Calculated properties

VIrSi in F-43m by r2SCAN meta-GGA -> net spin moment 0.00 μB per atom
Bi<sub>4</sub>Te<sub>3</sub>Se<sub>3</sub> in R3m, (11-20) surface by r²SCAN+rVV10 -> surface energy per unit area 0.57 J/m2
YbY<sub>2</sub>HfSe<sub>6</sub> in R3 by r2SCAN meta-GGA -> bulk modulus B<sub>0</sub> 65 GPa
TaNbS<sub>3</sub> in Cm by r2SCAN meta-GGA -> net spin moment 0.20 μB per atom
CsIr<sub>2</sub>B<sub>2</sub> in I4/mmm by r2SCAN meta-GGA -> calculated density 8.65 g/cm^3, energy relative to competing phases -93 meV/atom, cohesive energy (E<sub>coh</sub>) 5.76 eV atom⁻¹, electronic density of states at the Fermi level N(E<sub>F</sub>) 0.26 per eV per atom
Ba<sub>3</sub>ZnO<sub>4</sub> in Pmc2<sub>1</sub> by r2SCAN meta-GGA -> shear modulus of elasticity 27 GPa, elastic modulus 72 GPa
beta-Nb2C in P-31m, dilute Cu solute by r2SCAN meta-GGA -> dissolution energy of copper 2.68 eV, copper solution energy E<sub>sol</sub> at saturation 2.68 eV, lattice volume change per dissolved copper atom -3.7 Å3, ΔH<sub>sol</sub>(saturation) − ΔH<sub>sol</sub>(elemental reference) 0.00 eV
ScSiTe3 in R-3 by HSE06+D3 -> net spin moment 0.00 μB per atom
As<sub>2</sub>O<sub>5</sub>Te in C2/c by r2SCAN meta-GGA -> net spin moment 0.00 μB per atom
IrN6F in Pnma by r²SCAN+rVV10 -> net spin moment 0.00 μB per atom
RbAu(OH)<sub>4</sub> in I222 by r²SCAN+rVV10 -> net spin moment 0.00 μB per atom
Mn<sub>2</sub>BiTe in Pmma by r2SCAN meta-GGA -> calculated density 7.59 g/cm^3, cohesive energy (E<sub>coh</sub>) 2.97 eV atom⁻¹, electronic density of states at the Fermi level N(E<sub>F</sub>) 0.286 per eV per atom
NaPaO<sub>3</sub> in R3c by r2SCAN meta-GGA -> net spin moment 0.00 μB per atom
Bi<sub>8</sub>Ga<sub>14</sub>TiRuO<sub>36</sub> in P1 by r²SCANh -> net spin moment 0.00 μB per atom
SnTaO<sub>3</sub> in C2 by r2SCAN meta-GGA -> shear modulus of elasticity 37 GPa, elastic modulus 95 GPa
TiGe<sub>2</sub>O<sub>6</sub> in Pbcn, (100) surface by r2SCAN meta-GGA -> surface energy per unit area 1.26 J/m2